Calculations on Ba2PbTe3 (P-3m1) ((0001) biaxial strain, ε = -2%) with r2SCAN meta-GGA (remark: doubtful) yield an electron effective mass of 0.46 mₑ.
With r²SCAN+SOC, we obtain for TiNbPd4 (C2/m) (on the lattice of TiVPd4) an electronic density of states near the Fermi level (within about 0.2 eV) of 0.679 states/eV per atom.